Computed values

With DFT (r2SCAN), we obtain for CrMoN$_{2}$ in R3m a site magnetic moment (max.) of 2.52 μB, a volume magnetization μ$_{0M}$ of 0.00 T, an unsigned degree of spin polarisation at E$_{F}$ of 0.00 % and a ferromagnetic stabilization energy relative to the lowest competing magnetic order of -188 meV per magnetic atom.
With r2SCAN+rVV10, we obtain for Bi2WO7 in C2 a site magnetic moment (max.) of 0.58 μB, a volume magnetization μ$_{0M}$ of 0.02 T and a ferromagnetic stabilization energy relative to the lowest competing magnetic order of -12 meV per magnetic atom.